First-principles data

r2SCAN with HSE06 band edges predicts that Mo substituting for vanadium in Ca₂ClO₄V (Pbcm) (at the chemical potential limit most favorable to the defect) (remark: further charges may be stable) has a charge-state +1 formation energy (E_F at the VB maximum) of -2.84 eV and a charge-state 0 formation energy (E_F at the VB maximum) of 0.75 eV. r2SCAN with HSE06 band edges gives Au substituting for Hf in monoclinic hafnium oxide (P2₁/c) (at the chemical potential limit most favorable to the defect) a charge-state 0 formation energy (E_F at the VB maximum) of 3.99 eV, a charge-state -1 formation energy (E_F at the VB maximum) of 5.23 eV, a charge-state -2 formation energy (E_F at the VB maximum) of 8.58 eV and a charge-state -3 formation energy (E_F at the VB maximum) of 12.40 eV. r2SCAN with HSE06 band edges gives Cl substituting for O in LN-type zinc metastannate (at the chemical potential limit most favorable to the defect) (remark: further charges may be stable) a charge-state +1 formation energy (E_F at the VB maximum) of -0.75 eV. r2SCAN with HSE06 band edges predicts that Ti substituting for Nb in BiNbO₄ (bismuth niobate) (P-1) (2i site at (0.26, 0.67, 0.18), under the growth conditions most favorable for the defect) has a charge-state -1 formation energy (E_F at the VB maximum) of 1.95 eV.